Computed values

When the (10$\bar{1}$0) surface of HfNiGa in P$\bar{6}$2m (11.8 Å thick film) is calculated with hybrid DFT (HSE06), the density of states within about 0.2 eV of the Fermi energy is 0.383 states/eV per atom.